DFT results

hybrid DFT (HSE06) predicts that antisite nitrogen on the aluminum sublattice (NAl) in wurtzite AlN (charge -2, spin 1, about Cs symmetry, nucleus: Al with 4 N at 1.88 to 1.89 Å, 4.47 Å from the atom with the most spin, mean of 2 alike) (remark: the isotropic part lacks core polarization) has an isotropic ²⁷Al hyperfine coupling a of 2.45 MHz and an axial ²⁷Al hyperfine coupling b (A∥ = a + 2b) of 0.38 MHz.
PBEsol on HSE06 geometries gives a carbon dopant on an aluminum site (CAl) in α-Al$_{2}$O$_{3}$ in No. 167 (charge +2, spin 1/2, about C1 symmetry, nucleus: Al with 6 O at 1.83 to 1.97 Å, 1.86 Å from the atom with the most spin) (remark: the isotropic part lacks core polarization) an isotropic ²⁷Al hyperfine coupling a of -19.4 MHz and an axial ²⁷Al hyperfine coupling b (A∥ = a + 2b) of 0.75 MHz.
r2SCAN on HSE06 geometries gives an aluminum dopant on a hafnium site (AlHf) in monoclinic HfO$_{2}$ (charge +1, spin 1, about C1 symmetry, nucleus: Al with 6 O at 1.84 to 2.10 Å, part of the defect, 2.1 Å from the atom with the most spin) (remark: a lower, rearranged state exists; the isotropic part lacks core polarization) an isotropic ²⁷Al hyperfine coupling a of -7.53 MHz and an axial ²⁷Al hyperfine coupling b (A∥ = a + 2b) of 0.32 MHz.
DD-PBE0 on HSE06 geometries gives Al on Si's site next to Al on Si's site in diamond cubic Si in Fd-3m (charge -1, spin 1/2, about D3d symmetry, nucleus: Al with 3 Si at 2.40 to 2.41 Å and 1 Al at 2.64 Å, part of the defect and with the most spin, mean of 2 alike) (remark: the isotropic part lacks core polarization) an isotropic ²⁷Al hyperfine coupling a of 35.1 MHz and an axial ²⁷Al hyperfine coupling b (A∥ = a + 2b) of 30.9 MHz.
DD-PBE0 on HSE06 geometries gives an aluminum dopant on a zirconium site (AlZr) in HfZrO$_{4}$ in No. 7 (polar orthorhombic phase, Hf and Zr in alternate (001) planes, charge +1, spin 1, about C1 symmetry, nucleus: Al with 6 O at 1.90 to 2.03 Å, part of the defect, 1.95 Å from the atom with the most spin) (remark: a lower, rearranged state exists; the isotropic part lacks core polarization) an isotropic ²⁷Al hyperfine coupling a of -20.2 MHz and an axial ²⁷Al hyperfine coupling b (A∥ = a + 2b) of -0.42 MHz.
hybrid DFT (HSE06) predicts that Al on Si's site next to a vacancy of C in 4H-SiC in P63mc (4H polytype, charge -2, spin 1/2, on the hexagonal site of Si and the quasi-cubic site of C, about Cs symmetry, nucleus: Al with 3 C at 2.05 to 2.11 Å and 1 Si at 2.64 Å, part of the defect, 2.74 Å from the atom with the most spin) (remark: the isotropic part lacks core polarization) has an isotropic ²⁷Al hyperfine coupling a of -20.8 MHz and an axial ²⁷Al hyperfine coupling b (A∥ = a + 2b) of 4.54 MHz.